Computed values

1. CuAgBiF8 (space group Cm): v2-sregTM total magnetic moment per atom 0.09 μB/atom